According to PBEsol with a finer k-mesh on r²SCAN+rVV10 geometries, a shorted capacitor of polar (Pca21) HfO2 (001) between W(110) electrodes (8 cation planes thick, bcc W strained to fit the film, abrupt single-domain model, polarization counted from cubic fluorite, with 1/2 O added for each outermost cation at its top interface, at the bottom electrode) (remark: the same calculation in r2SCAN+rVV10 missed its lab check; includes any change in the interface's bonding) has a Φn(P away from electrode) − Φn(P toward electrode) of -0.47 eV.
At the PBEsol on r²SCAN+rVV10 geometries level, a shorted capacitor of polar (Pca21) Hf0.5Zr0.5O2 (001) on Ti-ended TiN(111) and under Au(111) (8 cation planes thick, ordered alloy, rock-salt TiN and fcc Au strained to fit the film, abrupt single-domain model, polarization counted from cubic fluorite, at the bottom electrode) (remark: the same calculation in r2SCAN+rVV10 missed its lab check; an electrode reconstructed; includes any change in the interface's bonding) shows a Φn(P away from electrode) − Φn(P toward electrode) of 0.82 eV.
At the PBEsol with a finer k-mesh on r²SCAN+rVV10 geometries level, a hexagonal wurtzite Ga₀.₆₇Sc₀.₃₃N(0001) slab between the C-terminated (111) surfaces of two TaC electrodes shorted together (8 cation layers thick, ordered alloy with minority cations in zigzag chains, rock-salt TaC strained to match the film, abrupt interfaces, single domain) (remark: the same calculation in r2SCAN+rVV10 missed its lab check; includes any change in the interface's bonding) shows a Φn(P away from electrode) − Φn(P toward electrode) of -0.30 eV.
According to LDA on r²SCAN+rVV10 geometries, (001)-oriented polar orthorhombic Hf₀.₅Zr₀.₅O₂ (space group Pca2_1) between short-circuited (110)-oriented molybdenum electrodes (8 cation planes thick, ordered alloy, bcc Mo strained to fit the film, abrupt single-domain model, polarization counted from cubic fluorite, with 1 O added for each outermost cation at its top interface, at the bottom electrode) (remark: the same calculation in r2SCAN+rVV10 missed its lab check; includes any change in the interface's bonding) has a Φn(P away from electrode) − Φn(P toward electrode) of 0.09 eV.
At the TASK on r²SCAN+rVV10 geometries level, (0001)-oriented wurtzite Al₀.₆₇Sc₀.₃₃N between shorted (111)-oriented platinum electrodes (8 cation planes thick, ordered alloy with zigzag chains of the rarer cation, fcc Pt strained to fit the film, abrupt single-domain model, with Sc in place of all the outermost cations at its top interface, at the bottom electrode) (remark: the same calculation in r2SCAN+rVV10 missed its lab check; includes any change in the interface's bonding) shows a Φn(P away from electrode) − Φn(P toward electrode) of -0.17 eV.
At the PBEsol with a finer k-mesh on r²SCAN+rVV10 geometries level, an orthorhombic (Pca2_1) Hf₀.₅Zr₀.₅O₂(001) ferroelectric capacitor with N-terminated TiN(111) electrodes at zero bias (8 cation planes thick, ordered alloy, rock-salt TiN strained to fit the film, abrupt single-domain model, polarization counted from cubic fluorite, with 1/2 H added for each outermost cation at its top interface, at the top electrode) (remark: the same calculation in r2SCAN+rVV10 missed its lab check; an electrode reconstructed; includes any change in the interface's bonding) shows a Φn(P away from electrode) − Φn(P toward electrode) of -1.80 eV.
According to PBEsol on r²SCAN+rVV10 geometries, a shorted capacitor of polar (Pca21) Hf0.5Zr0.5O2 (001) on Ti-ended TiN(111) and under Mo(110) (8 cation planes thick, ordered alloy, rock-salt TiN and bcc Mo strained to fit the film, abrupt single-domain model, polarization counted from cubic fluorite, at the bottom electrode) (remark: the same calculation in r2SCAN+rVV10 missed its lab check; includes any change in the interface's bonding) has a Φn(P away from electrode) − Φn(P toward electrode) of 0.54 eV.
According to LDA on r²SCAN+rVV10 geometries, a hexagonal wurtzite ZnO(0001) slab between the Ti-terminated (111) surfaces of two TiN electrodes shorted together (t = 8 cation layers, B1 TiN strain-matched to the film, single-domain state) (remark: the same calculation in r2SCAN+rVV10 missed its lab check; an interface reacted; sensitive to the k-mesh; carriers spilled into the film in r2SCAN+rVV10, so barriers and fields reflect a pinned band edge, not the interface; includes any change in the interface's bonding) has a Φn(P away from electrode) − Φn(P toward electrode) of -0.43 eV.
At the PBEsol with a finer k-mesh on r²SCAN+rVV10 geometries level, a shorted capacitor of polar (Pca21) Hf0.5Zr0.5O2 (111) between Ir(111) electrodes (6 cation planes thick, ordered alloy, fcc Ir strained to fit the film, abrupt single-domain model, polarization counted from cubic fluorite, with 1/2 O added and 1/2 H added for each outermost cation at its top interface, at the bottom electrode) (remark: the same calculation in r2SCAN+rVV10 missed its lab check; includes any change in the interface's bonding) shows a Φn(P away from electrode) − Φn(P toward electrode) of -0.09 eV.
According to PBEsol with a finer k-mesh on r²SCAN+rVV10 geometries, a shorted capacitor of polar (Pca21) Hf0.5Zr0.5O2 (111) between Rh(111) electrodes (6 cation planes thick, ordered alloy, fcc Rh strained to fit the film, abrupt single-domain model, polarization counted from cubic fluorite, with 1 O removed for each outermost cation at its top interface, at the top electrode) (remark: the same calculation in r2SCAN+rVV10 missed its lab check; includes any change in the interface's bonding) has a Φn(P away from electrode) − Φn(P toward electrode) of 0.26 eV.
At the PBEsol on r²SCAN+rVV10 geometries level, a hexagonal wurtzite Ga₀.₆₇Sc₀.₃₃N(0001) slab between the Ru-terminated (001) surfaces of two RuAl electrodes shorted together (thickness 8 cation planes, zigzag-chain ordered alloy (minority cation), CsCl-type RuAl electrodes strained to the film's lattice, monodomain) (remark: the same calculation in r2SCAN+rVV10 missed its lab check; an interface reacted; includes any change in the interface's bonding) shows a Φn(P away from electrode) − Φn(P toward electrode) of 0.52 eV.
At the spin-polarized r²SCAN+rVV10 on geometries relaxed without spin level, a shorted capacitor of polar (Pca21) Hf0.5Zr0.5O2 (001) on Ti-ended TiN(111) and under RuAl(110) (8 cation planes thick, ordered alloy, rock-salt TiN and CsCl-type RuAl strained to fit the film, abrupt single-domain model, polarization counted from cubic fluorite, at the top electrode) (remark: the same calculation in r2SCAN+rVV10 missed its lab check; includes any change in the interface's bonding) shows a Φn(P away from electrode) − Φn(P toward electrode) of -0.31 eV.
According to RPBE on r²SCAN+rVV10 geometries, (001)-oriented polar orthorhombic ZrO₂ (space group Pca2_1) between short-circuited (110)-oriented tungsten electrodes (8 cation planes thick, bcc W strained to fit the film, abrupt single-domain model, polarization counted from cubic fluorite, with 1/2 O added for each outermost cation at its top interface, at the bottom electrode) (remark: the same calculation in r2SCAN+rVV10 missed its lab check; includes any change in the interface's bonding) has a Φn(P away from electrode) − Φn(P toward electrode) of -0.36 eV.
According to RPBE on r²SCAN+rVV10 geometries, (0001)-oriented wurtzite Al₀.₆₇Sc₀.₃₃N between shorted (110)-oriented molybdenum electrodes (8 cation planes thick, ordered alloy with zigzag chains of the rarer cation, bcc Mo strained to fit the film, abrupt single-domain model, with 1 N removed and 1 O added for each outermost cation at its top interface, at the top electrode) (remark: the same calculation in r2SCAN+rVV10 missed its lab check; includes any change in the interface's bonding) has a Φn(P away from electrode) − Φn(P toward electrode) of 0.10 eV.
According to TASK on r²SCAN+rVV10 geometries, a shorted ferroelectric capacitor with P4mm PbZr₀.₅Ti₀.₅O₃(001) meeting the terminal Rh plane of RhAl(001) at both interfaces (17 cation planes thick, ending in PbO, ordered alloy, CsCl-type RhAl strained to fit the film, abrupt single-domain model) (remark: the same calculation in r2SCAN+rVV10 missed its lab check; the electrode is strained by up to 5.2%; includes any change in the interface's bonding) has a Φn(P away from electrode) − Φn(P toward electrode) of 0.46 eV.
According to LDA on r²SCAN+rVV10 geometries, a shorted capacitor of wurtzite AlN (0001) between Cr(001) electrodes (8 cation planes thick, bcc Cr strained to fit the film, abrupt single-domain model) (remark: the same calculation in r2SCAN+rVV10 missed its lab check; sensitive to spin; includes any change in the interface's bonding) has a Φn(P away from electrode) − Φn(P toward electrode) of 0.00 eV.
At the spin-polarized r²SCAN+rVV10 on geometries relaxed without spin level, a shorted MIM capacitor with a wurtzite GaN(0001) layer and SrRuO₃(001) electrodes (RuO₂ termination) (single domain, 8 cation planes thick, cubic perovskite SrRuO₃ strained to the film's lattice) (remark: the same calculation in r2SCAN+rVV10 missed its lab check; an electrode reconstructed; an interface reacted; includes any change in the interface's bonding) shows a Φn(P away from electrode) − Φn(P toward electrode) of 1.25 eV.
According to RPBE on r²SCAN+rVV10 geometries, (001)-oriented polar orthorhombic Hf₀.₅Zr₀.₅O₂ (space group Pca2_1) between short-circuited (110)-oriented tungsten electrodes (8 cation planes thick, ordered alloy, bcc W strained to fit the film, abrupt single-domain model, polarization counted from cubic fluorite, with Nb in place of the metal of the electrode's first plane at its top interface, at the top electrode) (remark: the same calculation in r2SCAN+rVV10 missed its lab check; includes any change in the interface's bonding) has a Φn(P away from electrode) − Φn(P toward electrode) of -0.06 eV.
According to RPBE on r²SCAN+rVV10 geometries, (001)-oriented polar orthorhombic ZrO₂ (space group Pca2_1) between short-circuited (111)-oriented silver electrodes (tFE = 8 cation layers, Ag (fcc) strained to the FE, abrupt interfaces, single domain, P referenced to Fm-3m fluorite) (remark: the same calculation in r2SCAN+rVV10 missed its lab check; the electrode is strained by up to 5.3%; includes any change in the interface's bonding) has a Φn(P away from electrode) − Φn(P toward electrode) of 0.04 eV.
At the PBEsol on r²SCAN+rVV10 geometries level, an orthorhombic (Pca2_1) Hf₀.₅Zr₀.₅O₂(001) ferroelectric capacitor with Ta-terminated TaN(111) electrodes at zero bias (8 cation planes thick, ordered alloy, rock-salt TaN strained to fit the film, abrupt single-domain model, polarization counted from cubic fluorite, with 1/2 H added for each outermost cation at its top interface, at the top electrode) (remark: the same calculation in r2SCAN+rVV10 missed its lab check; an electrode reconstructed; includes any change in the interface's bonding) shows a Φn(P away from electrode) − Φn(P toward electrode) of -0.12 eV.
At the r²SCAN+rVV10 level, a tetragonal PbZr₀.₅Ti₀.₅O₃(001) thin film (space group P4mm) with vanadium (001) top and bottom electrodes shorted together (17 cation planes thick, ending in (Zr,Ti)O2, ordered alloy, bcc V strained to fit the film, abrupt single-domain model) (remark: this method missed its lab check; the electrode is strained by up to 5.3%; carriers spilled into the film in r2SCAN+rVV10, so barriers and fields reflect a pinned band edge, not the interface; electrons in the film probably pin an interface's barrier; includes any change in the interface's bonding) shows a Φn(P away from electrode) − Φn(P toward electrode) of 0.25 eV.
According to RPBE on r²SCAN+rVV10 geometries, (001)-oriented polar orthorhombic Hf₀.₅Zr₀.₅O₂ (space group Pca2_1) between short-circuited (111)-oriented silver electrodes (8 cation layers thick, ordered alloy, fcc Ag strained to match the film, abrupt interfaces, single domain, polarization relative to cubic fluorite) (remark: the same calculation in r2SCAN+rVV10 missed its lab check; includes any change in the interface's bonding) has a Φn(P away from electrode) − Φn(P toward electrode) of -0.51 eV.
At the r²SCAN+rVV10 level, a ZrN(110)/FE-Hf₀.₅Zr₀.₅O₂(001) (Pca2_1)/ZrN(110) junction at zero bias (short circuit) (8 cation layers, ordered alloy, rock-salt ZrN strained to match the film, abrupt interfaces, single domain, polarization referenced to cubic fluorite) (remark: this method missed its lab check; the electrode is strained by up to 6.4%; an electrode reconstructed; includes any change in the interface's bonding) shows a Φn(P away from electrode) − Φn(P toward electrode) of 0.26 eV and an effective screening length λ_eff of 0.022 Å.
According to PBEsol with a finer k-mesh on r²SCAN+rVV10 geometries, a shorted ferroelectric capacitor with P4mm PbZr₀.₅Ti₀.₅O₃(001) meeting the terminal Ir plane of IrAl(001) at both interfaces (17 cation planes thick, ending in (Zr,Ti)O2, ordered alloy, CsCl-type IrAl strained to fit the film, abrupt single-domain model) (remark: the same calculation in r2SCAN+rVV10 missed its lab check; the electrode is strained by up to 5.7%; sensitive to the k-mesh; carriers spilled into the film in r2SCAN+rVV10, so barriers and fields reflect a pinned band edge, not the interface; includes any change in the interface's bonding) has a Φn(P away from electrode) − Φn(P toward electrode) of 1.27 eV.
At the LDA on r²SCAN+rVV10 geometries level, an orthorhombic (Pca2_1) Hf₀.₅Zr₀.₅O₂(001) ferroelectric capacitor with O-terminated RuO₂(100) electrodes at zero bias (10 cation planes thick, ordered alloy, rutile RuO2 strained to fit the film, abrupt single-domain model, polarization counted from cubic fluorite) (remark: the same calculation in r2SCAN+rVV10 missed its lab check; sensitive to spin; includes any change in the interface's bonding) shows a Φn(P away from electrode) − Φn(P toward electrode) of 1.48 eV.
At the PBEsol with a finer k-mesh on r²SCAN+rVV10 geometries level, the MoN(0001)/w-Al₀.₈₆B₀.₁₄N(0001)/MoN(0001) junction in short circuit with N termination of both electrodes (8 cation layers, cation-ordered alloy with the minority species in zigzag chains, NiAs-structured MoN strained into lattice match with the film, sharp-interface monodomain model) (remark: the same calculation in r2SCAN+rVV10 missed its lab check; the electrode is strained by up to 6.4%; an electrode reconstructed; sensitive to spin; includes any change in the interface's bonding) shows a Φn(P away from electrode) − Φn(P toward electrode) of 1.37 eV.
According to PBEsol with a finer k-mesh on r²SCAN+rVV10 geometries, a hexagonal wurtzite Al₀.₈₆B₀.₁₄N(0001) slab between the N-terminated (111) surfaces of two NbN electrodes shorted together (8 cation monolayers, zigzag-chain minority-cation order, rs-NbN epitaxially strained to the film, single-domain state) (remark: the same calculation in r2SCAN+rVV10 missed its lab check; an electrode reconstructed; an interface reacted; includes any change in the interface's bonding) has a Φn(P away from electrode) − Φn(P toward electrode) of 0.94 eV.
According to LDA on r²SCAN+rVV10 geometries, a hexagonal wurtzite AlN(0001) slab between the Ti-terminated (111) surfaces of two TiN electrodes shorted together (8 cation planes thick, rock-salt TiN strained to fit the film, abrupt single-domain model, with 2/3 N added for each outermost cation at its top interface, at the top electrode) (remark: the same calculation in r2SCAN+rVV10 missed its lab check; an electrode reconstructed; includes any change in the interface's bonding) has a Φn(P away from electrode) − Φn(P toward electrode) of 0.11 eV.
At the RPBE on r²SCAN+rVV10 geometries level, a BaTiO₃(001) thin-film capacitor (polar tetragonal P4mm phase) with VN(001) electrodes at zero bias (short circuit) (16 cation planes thick, ending in TiO2 below and BaO above, rock-salt VN strained to fit the film, abrupt single-domain model, at the bottom electrode) (remark: the same calculation in r2SCAN+rVV10 missed its lab check; carriers spilled into the film in r2SCAN+rVV10, so barriers and fields reflect a pinned band edge, not the interface; includes any change in the interface's bonding) shows a Φn(P away from electrode) − Φn(P toward electrode) of -0.06 eV.
According to LDA on r²SCAN+rVV10 geometries, an orthorhombic (Pca2_1) ZrO₂(001) ferroelectric capacitor with N-terminated ZrN(111) electrodes at zero bias (8 cation planes thick, rock-salt ZrN strained to fit the film, single domain, polarization counted from cubic fluorite) (remark: the same calculation in r2SCAN+rVV10 missed its lab check; the electrode is strained by up to 6.2%; an electrode reconstructed; an interface reacted; includes any change in the interface's bonding) has a Φn(P away from electrode) − Φn(P toward electrode) of 0.59 eV.
At the PBEsol on r²SCAN+rVV10 geometries level, (111)-oriented polar orthorhombic ZrO₂ (space group Pca2_1) between short-circuited (0001)-oriented rhenium electrodes (hcp rhenium constrained to the film's in-plane cell, film 6 cationic layers thick, one domain, sharp interfaces, polarization defined against the cubic fluorite parent) (remark: the same calculation in r2SCAN+rVV10 missed its lab check; includes any change in the interface's bonding) shows a Φn(P away from electrode) − Φn(P toward electrode) of 0.18 eV.
At the LDA on r²SCAN+rVV10 geometries level, a Pca2_1 Hf₀.₅Zr₀.₅O₂(001) ferroelectric capacitor with Si-terminated WSi₂(001) electrodes under short-circuit boundary conditions (8 cation planes thick, ordered alloy, tetragonal WSi2 strained to fit the film, abrupt single-domain model, polarization counted from cubic fluorite) (remark: the same calculation in r2SCAN+rVV10 missed its lab check; includes any change in the interface's bonding) shows a Φn(P away from electrode) − Φn(P toward electrode) of -0.84 eV.